Calculated properties

tetragonal magnesium fluoride, +3% isotropic strain within the (110) plane
functional: GW (G₀W₀@PBEsol)
calculated Eg: 11.04 eV
observed: unstrained MgF2 (P42/mnm): band gap 12.2 eV